DFT-r2SCAN gives a (110) slab of RhInBi [F4̄3m, no. 216] (20.5 Å slab) a vacuum work function of 4.36 eV. DFT-PBEsol predicts that a (001) slab of CoNi₂ [I4₁/amd, no. 141] (15.5 Å slab) has a vacuum work function of 4.93 eV. DFT-r2SCAN predicts that a (101̄0) slab of WRu₅ [P6̄2m, no. 189] (12.2 Å slab) has a vacuum work function of 4.45 eV. DFT-r2SCAN gives a (001) slab of Au₂Cu₃Al₂ [C2/m, no. 12] (12.6 Å slab) a vacuum work function of 4.34 eV. DFT-HSE06 predicts that the (010) surface of Y3RhPd2InSn2 [Amm2] (6.6 Å film) (remark: doubtful) has a vacuum work function of 3.43 eV. DFT-PBEsol predicts that a (010) slab of Ag₂CuAl₄ [Imm2, no. 44] (7.7 Å slab) (remark: doubtful: the cells may differ in a second way, such as a distortion that only some of them made, so their differences needn't come from the stated change) has a vacuum work function of 4.49 eV. DFT-PBEsol gives a (101) slab of Sc₈InS₄ [I4/m, no. 87] (6.9 Å slab) a vacuum work function of 3.15 eV. DFT-r2SCAN predicts that the (100) surface of FeNi5Ga2 [I4/mmm] (3.7 Å film) has a vacuum work function of 4.54 eV. DFT-PBEsol predicts that a (010) slab of MnBiS₂Cl [Pnma, no. 62] (5.7 Å slab) (remark: not the ground state) has a vacuum work function of 4.49 eV. DFT-r2SCAN predicts that the (110) surface of Zr2MnRh [P4/mmm] (4.5 Å film) (remark: doubtful: a missing or small moment may come from starting with too little spin, or none) has a vacuum work function of 3.55 eV. HISS gives a (112̄0) slab of Hf₃C₂ [R3̄m, no. 166] (6.5 Å slab) a vacuum work function of 3.23 eV. DFT-r2SCAN gives a (100) slab of ordered WGe₀.₅Si₁.₅ [P2₁/m, no. 11] (9.1 Å slab) a vacuum work function of 4.54 eV. HISS predicts that a (010) slab of Co₂Pt₂Cu [Imm2, no. 44] (3.6 Å slab) (remark: doubtful) has a vacuum work function of 4.68 eV. DFT-HSE06 gives the (100) surface of Ti4CoCu3 [I4mm] (6.4 Å film) a vacuum work function of 4.08 eV. rVV10 predicts that a sheet of HfTaS3Se [Pm] (2 layers) (remark: doubtful) has a vacuum work function of 5.29 eV. HISS predicts that the (010) surface of Y6Rh5Pd [Cmmm] (7.2 Å film) has a vacuum work function of 3.55 eV. r2SCAN+SOC predicts that a (101̄0) slab of BaPt₂CuGa₄ [R3̄m, no. 166] (3.7 Å slab) has a vacuum work function of 4.07 eV. HISS gives a (001) slab of Zr₄TaN₄ [I4/m, no. 87] (6.9 Å slab) a vacuum work function of 2.98 eV. DFT-r2SCAN predicts that a (100) slab of Mo₂Co₃Si₄ [Imm2, no. 44] (7.7 Å slab) has a vacuum work function of 4.68 eV. rVV10 gives an isolated sheet of In₂SSeTe [Cm, no. 8] (3L) (remark: doubtful) a vacuum work function of 5.13 eV. HSE12s gives a (100) slab of Pt₇Ag₅ [P2/m, no. 10] (17.8 Å slab) a vacuum work function of 5.17 eV. r2SCAN+SOC gives a (110) slab of Po (polonium) [Pm3̄m, no. 221] (11.7 Å slab) a vacuum work function of 4.39 eV. r2SCAN+D3(BJ)-ATM predicts that a (001) slab of NbSn₂ [I4/mmm, no. 139] (9.3 Å slab) has a vacuum work function of 4.01 eV. DFT-r2SCAN predicts that a (001) slab of Fe₃PdNi₆ [P2₁/m, no. 11] (8.2 Å slab) has a vacuum work function of 4.37 eV.